Computed values

Within DD-PBE0 on HSE06 geometries, $\mathrm{v_{Ge}}$ in rutile GeO$_2$ (P4$_2$/mnm) (charge -2, spin 1, about Ci symmetry, nucleus: Ge with 6 O at 1.87 to 1.94 Å, 3.27 Å from the atom with the most spin, mean of 2 alike) (remark: the isotropic part lacks core polarization) is found to have an isotropic ⁷³Ge hyperfine coupling a of 0.68 MHz and an axial ⁷³Ge hyperfine coupling b (A∥ = a + 2b) of -0.04 MHz.
Within r²SCAN on HSE06 geometries, a vacancy of Ge in zinc-blende SiGe (F-43m) (an ordered alloy, charge -3, spin 1/2, about C2v symmetry, nucleus: Ge with 4 Si at 2.40 to 2.47 Å, 2.47 Å from the atom with the most spin, mean of 4 alike) (remark: a lower, rearranged state exists; the state is in doubt; the isotropic part lacks core polarization) is found to have an isotropic ⁷³Ge hyperfine coupling a of -2.67 MHz and an axial ⁷³Ge hyperfine coupling b (A∥ = a + 2b) of -0.31 MHz.
Within HSE06, Ge on Si's site next to a vacancy of Si in diamond cubic Si (Fd-3m) (charge -1, spin 3/2, about C3v symmetry, nucleus: Ge with 3 Si at 2.44 Å, part of the defect, 3.43 Å from the atom with the most spin) (remark: the ground state is unsure; the isotropic part lacks core polarization) is found to have an isotropic ⁷³Ge hyperfine coupling a of -95.5 MHz and an axial ⁷³Ge hyperfine coupling b (A∥ = a + 2b) of -3.94 MHz.
Within DD-PBE0 on HSE06 geometries, $\mathrm{Ge_{N}}$ in wurtzite AlN (P6$_3$mc) (charge +2, spin 3/2, about C3v symmetry, nucleus: Ge with 4 Al at 2.40 to 2.44 Å, part of the defect and with the most spin) (remark: the isotropic part lacks core polarization) is found to have an isotropic ⁷³Ge hyperfine coupling a of 7.38 MHz and an axial ⁷³Ge hyperfine coupling b (A∥ = a + 2b) of 0.33 MHz.
Within DD-PBE0 on HSE06 geometries, $\mathrm{Ge_{i}}$ in diamond-cubic Ge (at the measured lattice, charge +1, spin 1/2, about Cs symmetry, nucleus: Ge with 4 Ge at 2.44 to 2.46 Å, 3.39 Å from the atom with the most spin, mean of 2 alike) (remark: this charge is never the stable one; the isotropic part lacks core polarization) is found to have an isotropic ⁷³Ge hyperfine coupling a of -8.90 MHz and an axial ⁷³Ge hyperfine coupling b (A∥ = a + 2b) of -0.29 MHz.
Within HSE06, the $\mathrm{Ge_{Si}}$–$\mathrm{v_{N}}$ center in beta-Si$_3$N$_4$ (P6$_3$/m) (charge 0, spin 1/2, on the N site with 3 Si at a mean 1.73 Å, about Cs symmetry, nucleus: Ge with 3 N at 1.90 to 1.95 Å, part of the defect, 2.71 Å from the atom with the most spin) (remark: the isotropic part lacks core polarization) is found to have an isotropic ⁷³Ge hyperfine coupling a of 81.8 MHz and an axial ⁷³Ge hyperfine coupling b (A∥ = a + 2b) of -5.54 MHz.
$\mathrm{Ge_{Ti}}$ in anatase TiO$_2$ (I4$_1$/amd) (charge +1, spin 1/2, about Cs symmetry, nucleus: Ge with 6 O at 1.83 to 1.97 Å, part of the defect, 1.97 Å from the atom with the most spin) was studied in DD-PBE0 on HSE06 geometries (remark: the isotropic part lacks core polarization), where its isotropic ⁷³Ge hyperfine coupling a equals 6.88 MHz and its axial ⁷³Ge hyperfine coupling b (A∥ = a + 2b) equals 0.22 MHz.
Within r²SCAN on HSE06 geometries, the $\mathrm{B_{Si}}$–$\mathrm{Ge_{Si}}$ center in quartz (SiO$_2$) (P3$_2$21) (charge 0, spin 1/2, about C1 symmetry, nucleus: Ge with 4 O at 1.72 to 1.77 Å, part of the defect, 1.77 Å from the atom with the most spin) (remark: the isotropic part lacks core polarization) is found to have an isotropic ⁷³Ge hyperfine coupling a of 24.5 MHz and an axial ⁷³Ge hyperfine coupling b (A∥ = a + 2b) of 0.48 MHz.
Within PBEsol on HSE06 geometries, the $\mathrm{Ge_{Al}}$–$\mathrm{v_{O}}$ center in corundum (Al$_2$O$_3$) (charge 0, spin 1/2, about C1 symmetry, nucleus: Ge with 3 O at 1.95 to 2.20 Å, part of the defect and with the most spin) (remark: the isotropic part lacks core polarization) is found to have an isotropic ⁷³Ge hyperfine coupling a of -757 MHz and an axial ⁷³Ge hyperfine coupling b (A∥ = a + 2b) of -5.35 MHz.
Ge on Ga's site next to a vacancy of Ga in β-Ga2O3 (C2/m) (charge 0, spin 1, on the Ga site with 4 O at a mean 1.84 Å and the Ga site with 4 O at a mean 1.84 Å, about C2h symmetry, nucleus: Ge with 6 O at 1.90 to 1.93 Å, part of the defect, 3.72 Å from the atom with the most spin) was studied in r²SCAN on HSE06 geometries (remark: the isotropic part lacks core polarization), where its isotropic ⁷³Ge hyperfine coupling a equals 0.58 MHz and its axial ⁷³Ge hyperfine coupling b (A∥ = a + 2b) equals -0.06 MHz.
Ge on Si's site next to a vacancy of C in 4H-SiC (P63mc) (4H polytype, charge +1, spin 1/2, on the hexagonal site of Si and the quasi-cubic site of C, about Cs symmetry, nucleus: Ge with 3 C at 1.95 to 2.01 Å, part of the defect, 3.12 Å from the atom with the most spin) was studied in PBEsol on HSE06 geometries (remark: the isotropic part lacks core polarization), where its isotropic ⁷³Ge hyperfine coupling a equals -87.3 MHz and its axial ⁷³Ge hyperfine coupling b (A∥ = a + 2b) equals -6.60 MHz.
Within r²SCAN on HSE06 geometries, the $\mathrm{Ge_{Ga}}$–$\mathrm{v_{Ga}}$ center in hexagonal GaN (charge +1, spin 3/2, about C1 symmetry, nucleus: Ge with 4 N at 1.81 to 1.90 Å, part of the defect, 5.13 Å from the atom with the most spin) (remark: the ground state is unsure; the isotropic part lacks core polarization) is found to have an isotropic ⁷³Ge hyperfine coupling a of 1.37 MHz and an axial ⁷³Ge hyperfine coupling b (A∥ = a + 2b) of -0.01 MHz.